Simulation summary

According to r2SCAN+rVV10//PBE0-D3(BJ), the gas-phase reaction cyclo[C(CH(CH3)2)CH2CH2C(CH3)CHCH] → cyclo[C(C(CH3)2)CH2CHC(CH3)CHCH] + H2 (remark: not checked against measurements) has an enthalpy of reaction at 298 K of 99.3 kJ mol⁻¹. At the harmonic transition-state theory on RPBE//rev-vdW-DF2 level, CH3CH* → CH3* + CH* on Ru(10-11) shows a log10 of the forward rate constant in s⁻¹ at 200 °C of 2.4, a log10 of the forward rate constant in s⁻¹ at 300 °C of 4.3, a log10 of the forward rate constant in s⁻¹ at 400 °C of 5.6 and a log₁₀(k_−1/s⁻¹), reverse step, per site with θ = 1 for each reacting adsorbate, T = 300 °C of -1.9. According to r2SCAN-D4//ωB97X-D3(BJ), electron-impact dissociative attachment of SiOBr gas forming SiO and Br⁻ (remark: not checked against measurements) has a thermochemical threshold at 0 K of -1.70 eV. At the RPBE//r2SCAN+rVV10 level, amorphous HfO2 with 6.7 OH per nm², after replacing 5.0 OH per nm² by Br (1.20 nm² cell) (remark: a rebuilt layer, which a real surface needn't reach; one patch of a glass that a learned potential made) shows an E_vac(modified) − E_vac(unmodified), each relative to the potential deep in the slab of 1.91 eV. According to RPBE//r2SCAN+rVV10, the reaction Al* + 3 Hacac(g) → Al vacancy holding 3 H + Al(acac)3(g) at a top Al atom (originally bonded to 3 O) on bare (0001) surface of α-Al2O3 (1.37 nm² surface cell) (remark: r2SCAN+rVV10 missed its lab check on which materials etch) has a net reaction energy per atom removed of -2.06 eV. According to r2SCAN meta-GGA, Mg-Si co-doped wurtzite AlN with 8.33% Mg and 8.33% Si on the cation sites ((0001) thin film under +2% biaxial strain, one quasirandom Al40Mg4Si4N48 supercell, monodomain state) (remark: the same calculation in r2SCAN+rVV10 missed its lab check) has a substrate-clamped piezoelectric constant d33,f in the out-of-plane direction of 6.03 pm/V. According to ωB97M-V/SMD//B3LYP-D4 with no outer waters, the [Zr(H2PO2)(OH)3(H2O)2] species in an aqueous medium (distorted octahedral, singlet, ligand bound by 1 O; ligand, in any protonation state: hypophosphite) has an IAO partial charge of Zr of 1.71 e, an IAO-derived net charge of bound H2PO2 of -0.58 e, an average intrinsic atomic orbital (IAO) charge per OH ligand of -0.46 e, an average IAO charge per water ligand of 0.13 e and a q_IAO(most positive H) of 0.436 e. At the r2SCAN meta-GGA level, an In atom (bonded to 5 O; 3.90 Å from the defect) at an O vacancy holding one H (charge -1; as H on metal; the missing O was bonded to 1 In, 1 Ga and 2 Zn; nearest metals Ga at 2.0 Å, In at 2.1 Å, Zn at 2.3 Å, Zn at 2.4 Å and In at 3.6 Å) in amorphous InGaZnO4 (remark: not checked against measurements; a learned potential made the glass; it may ionize in a larger cell; metals trap two of the electrons, and in HSE06 such forms are almost never as stable as charge +1; without the cell's charged background, about 0.2 eV higher per unit of positive charge; with the core hole its sign may differ) shows an In 1s binding energy shift without final-state effects, relative to the In average in the defect-free film of -0.16 eV and an In 1s BE shift (initial state only, same atom, defective minus pristine) of -0.32 eV. According to PBE0-D3(BJ) on r2SCAN+rVV10 geometries, the reaction Si-O + H2 → Si-H + H-O of one molecule with one Si-O bond in porous organosilicate glass (SiCOH) with a CH3:Si ratio of 2:3 (Si27C18O45H54 model) (at the bond giving the lowest saddle point located) (remark: barely checked against measurements; the glass is a bond-switching model; probably about 0.2 eV too low, to judge by coupled cluster on molecules) has a barrier to reaction from the molecule's energetically most favourable state beside the bond of 2.40 eV. According to optB88-vdW//rev-vdW-DF2, Al(CH3)F2 on the mixed aluminum/iridium-terminated IrAl (110) surface (remark: the same calculation in rev-vdW-DF2 missed its lab check on binding energies) has a G_ads (harmonic), 10 Pa, 200 °C of -0.76 eV, a G_ads (harmonic), 10 Pa, 300 °C of -0.49 eV and a G_ads (harmonic), 10 Pa, 400 °C of -0.22 eV. According to a mean-field microkinetic model on RPBE//rev-vdW-DF2 (worse than guessing on published processes), thermal ALD of Mo on Mo(110) using Mo(N(CH3)2)4 and H2O (doses: 10 Pa for 2 s then 100 Pa for 10 s, with 5 s purges) (remark: this model missed its lab check; the model has no sink for the precursor's carbon, so any that stays limits growth; saturation is unsure, as dense layers rebuild the surface; no growth of Mo, with solid Mo4O11 favoured; that may be false, as this functional puts deposition too far uphill) has a net Mo GPC at 400 °C of 0.00 atoms/nm². According to r2SCAN on r2SCAN+rVV10 geometries, reacted Mo(CO)6 (split into C5MoO5 (on Si) and CO (on Si)) on unpassivated silicon (100) in the p(2×2) tilted-dimer structure (coverage = 0.85/nm2) (remark: other products may be lower) has a change in vacuum level on adsorption (after minus before) of -0.03 eV.